DFT results

Sc₂SiGeO₇ (space group Cm), constrained to the In₂SiGeO₇ lattice; DFT (PBEsol); mean nearest-neighbour distance: 1.771 Å; average of the 6 shortest interatomic distances from the Sc site: 2.154 Å
CoBr₂ (cobalt bromide), free-standing 2D crystal, +1.5% equibiaxial in-plane strain; DFT (PBE); maximum local spin moment: 2.457 μ_B
HfC (hafnium carbide) (space group Fm3̄m), constrained to the NbC lattice; DFT (PBE); Poisson's ratio (Voigt–Reuss–Hill average): 0.237; vL (polycrystal): 6.914 km/s; transverse elastic wave velocity in the polycrystal: 4.061 km/s; Debye characteristic temperature from elastic data: 597.9 K [experimental value: unstrained HfC (Fm-3m): Poisson's ratio 0.17 (298 K, approximate value); unstrained HfC (NaCl type, Fm-3m): Debye temperature 461 K (298 K, diffraction, X-ray Debye-Waller factors)]
CdHgBe₃Se₅ (space group Imm2), +1.2% uniaxial strain parallel to [100]; MACE-MPA-0+D3(BJ) (machine-learned potential); energy relative to the unstrained structure: 0.722 meV/atom; uniaxial normal stress (compression negative): 0.909 GPa